DFT results

| Crystal | Symmetry | Case | Method | Remark | Result |
|---|---|---|---|---|---|
| MnFe5GeGa | Amm2 | - | r2SCAN meta-GGA | - | electronic DOS in a window of about ±0.2 eV centered on the Fermi energy 0.545 states/eV per atom; spin polarisation of the electronic states near the Fermi level -28.85 %; largest local magnetic moment (spin contribution) 2.812 μB |
| Sn3CdS4 | Pm-3m, cubic | -0.8% biaxial strain parallel to (001) | DFT (PBEsol) | - | electronic DOS in a window of about ±0.2 eV centered on the Fermi energy 0.161 states/eV per atom; strain energy 1.951 meV per atom; average in-plane stress (σxx + σyy)/2 (tensile > 0) -1.311 GPa |
| ZrAu4 | I4/m, tetragonal | +1% biaxial strain parallel to (001) | r2SCAN+SOC | - | electronic DOS in a window of about ±0.2 eV centered on the Fermi energy 0.343 states/eV per atom; strain energy 0.947 meV per atom; average in-plane stress (σxx + σyy)/2 (tensile > 0) 0.878 GPa |
| V9Ir | C2/m, monoclinic | - | vdW-DF-C09 | - | electronic DOS in a window of about ±0.2 eV centered on the Fermi energy 1.148 states/eV per atom |
| Ca3Ag2Sn | P4/mmm, tetragonal | - | DFT-LDA | - | electronic DOS in a window of about ±0.2 eV centered on the Fermi energy 0.502 states/eV per atom |
| Hf2WAl2Ga | C2/m, monoclinic | +4.5% shear deformation between [001] and [010] | HISS+SOC | - | electronic DOS in a window of about ±0.2 eV centered on the Fermi energy 0.422 states/eV per atom; strain energy 11.56 meV per atom; shearing stress 4.793 GPa |
| ZrAl3-type Pd3In | I4/mmm | +1% uniaxial strain along [001] | r2SCAN meta-GGA | doubtful: the average over energy may be far from the value at the Fermi level itself, and can even change the other way | electronic DOS in a window of about ±0.2 eV centered on the Fermi energy 0.361 states/eV per atom |
| Cu2CdGeSe2Te2 | Fmm2, orthorhombic | - | SG4 | - | electronic DOS in a window of about ±0.2 eV centered on the Fermi energy 0.069 states/eV per atom |
| HfAlS2 | R-3m, rhombohedral | at the lattice parameters of HfInS2 | WC | - | electronic DOS in a window of about ±0.2 eV centered on the Fermi energy 0.431 states/eV per atom; average vF 5.670 10⁵ m/s |
| NaCdSi | P4/nmm, tetragonal | - | r2SCAN+rVV10 | - | electronic DOS in a window of about ±0.2 eV centered on the Fermi energy 0.356 states/eV per atom |
| Mg3La3Pt2Pd | P-62m, hexagonal | - | DFT (PBEsol) | - | electronic DOS in a window of about ±0.2 eV centered on the Fermi energy 0.719 states/eV per atom |
| In4NAs2Sb | R3m | - | DFT-LDA | - | electronic DOS in a window of about ±0.2 eV centered on the Fermi energy 0.112 states/eV per atom |